First-principles data

formula & space group & case & functional & result \\
\hline
YSeI & Pmmn, #59 & -3% biaxial strain in the (001) plane & HSE06+D3 & lowest Γ-point phonon frequency excluding acoustic modes (imaginary reported as negative) 38.63 cm^-1 \\
Ga$_7$P$_4$As$_3$ & R3m, #160 & - & r2SCAN meta-GGA & cell length a 3.919 Å; cell parameter along the c axis 67.21 Å; density 4.662 g/cm3; mean NN distance 2.379 Å \\